DFT results

Compound, Space group, System, Theory, Result
RbKCu₂H₄, "P2/c, monoclinic", -, "Boltzmann transport at a constant relaxation time (r²SCAN's bands fitted to HSE06's, with spin-orbit coupling)", "hole transport effective mass at 600 K and a carrier density of 10²¹ cm⁻³ 1.67 mₑ; Seebeck coefficient at 600 K and a hole concentration of 10²¹ cm⁻³ in the constant relaxation time approximation 150 μV/K; n-type PF_best/PF_worst at 600 K and the optimal doping for the best axis 2.9; thermoelectric power factor (PF) anisotropy ratio, best/worst axis, with hole doping optimised for the best axis (T = 600 K) 38.0; Fermi surface complexity factor at an electron concentration of 10²¹ cm⁻³ and 600 K 1.2; hole complexity factor at 600 K and p = 10²¹ cm⁻³ 2.5"
Tl2SnCl6, Fm-3m, "temperature: 600, doping: 21", r2SCAN, hole transport effective mass at 600 K and a carrier density of 10²¹ cm⁻³ 2.01 mₑ; hole complexity factor at 600 K and p = 10²¹ cm⁻³ 4.4; peak thermoelectric power factor (PF) for holes along the most favourable axis at 600 K with a constant relaxation time of 10 fs 63.9 μW/(cm K²)